DFT results

PET-OMAD-S (machine-learned potential) gives Be2SrPAs (space group #107) (remark: without LO-TO splitting) a highest optical phonon frequency at Γ of 533 cm-1.

SevenNet-l3i5 (machine-learned potential) predicts that ZnCsI3 (space group #36) has a ΔH_f of -1.14 eV atom⁻¹.

DFT (r2SCAN) predicts that AlScN2 (space group #123) (4.5 GPa) has a lowest optical-branch frequency at the BZ center (negative for an imaginary mode) of 180.9 cm-1.

MACE-MPA-0 (machine-learned potential) predicts that Cu3Ir4Ge2 (space group P-3m1) (remark: without LO-TO splitting) has a highest optical phonon frequency at Γ of 215 cm-1.